Simulation summary

According to DFT (r2SCAN), Ta3Nb2VAs3P3 (C2) has a calculated band-gap energy of 0.00 eV. At the DFT (PBEsol) level, TiWAlC (P-3m1) (on the lattice of TiCrAlC) shows a calculated band-gap energy of 0.00 eV. According to SOGGA11, Lu2Pd5B4 (Fmmm) has a calculated band-gap energy of 0.00 eV. According to DFT (PBEsol), NbFe2Pd8 (C2/m) has a calculated band-gap energy of 0.00 eV. At the DFT (r2SCAN) level, CoCuSb (F-43m) shows a calculated band-gap energy of 0.00 eV. At the DFT (r2SCAN) level, Cu3Al2Sn (Amm2) shows a calculated band-gap energy of 0.00 eV. At the DFT (r2SCAN) level, La6InGa (P-6m2) (at 2 GPa) shows a calculated band-gap energy of 0.00 eV. According to DFT-LDA, PbZn2SSe2 (P3m1) has a calculated band-gap energy of 0.00 eV. According to PBEsol+DMFT, RbCrSnSe4 (P1) (P1 order with 67% unlike pairs) has a calculated band-gap energy of 0.98 eV. According to rVV10, CClN (I4mm) (at 1.5 GPa) has a calculated band-gap energy of 4.67 eV. At the GW (G0W0@HSE06) level, CaBi2GeO6 (R3) (on the lattice of CaBi2NbO6) shows a calculated band-gap energy of 3.99 eV. According to DFT (r2SCAN), NpFe2Si2 (I4/mmm) (remark: doubtful: it relaxed to a cell whose proportions differ from the given one's by over 8%) has a calculated band-gap energy of 0.00 eV. According to PBEsol+DMFT, YCrFeCoC (Pmmm) (-4.5% biaxial strain in the (001) plane, other dimensions held) has a calculated band-gap energy of 0.00 eV. According to DFT (r2SCAN), Ta4Pt5 (I4/mmm) has a calculated band-gap energy of 0.00 eV. When LaZnPO (phase not stated) is measured, the optical gap is 1.7 eV (direct allowed; weak absorption tail below 3 eV, assigned with bulk data and calculations, optical absorption). According to DFT (r2SCAN), LaZnPO (R-3m) has a calculated band-gap energy of 1.46 eV. According to hybrid DFT (HSE06), Sc6Ag2Ga3Sn (I4mm) has a calculated band-gap energy of 0.00 eV. At the TASK level, Cd3PrBi2 (P-3m1) shows a calculated band-gap energy of 0.00 eV. At the HSE06+D3(BJ) level, C10H4N2S2 (P2_1/c) (+1% biaxial strain in the (010) plane) shows a calculated band-gap energy of 2.71 eV. According to HSE06+D3, Al6Te2Se3S (P3m1) (-2% biaxial strain in the (0001) plane) has a calculated band-gap energy of 1.28 eV. At the DFT (PBEsol) level, Fe2ZrGe2 (I4/mmm) (on the lattice of Fe2ZrSi2) shows a calculated band-gap energy of 0.00 eV. At the DFT (PBEsol) level, MgZn3Hg2Te6 (C2) (+1.6% biaxial strain in the (001) plane) shows a calculated band-gap energy of 0.50 eV. According to hybrid DFT (HSE06), AgCu2MnSe4 (Ama2) has a calculated band-gap energy of 0.00 eV. According to hybrid DFT (HSE06), CuCoSnSe4 (Imma) (+2% biaxial strain in the (001) plane) has a calculated band-gap energy of 0.82 eV. At the hybrid DFT (HSE06) level, Pt4AgPdPb2 (C2/m) (on the lattice of Pt4AgPdGe2) shows a calculated band-gap energy of 0.00 eV.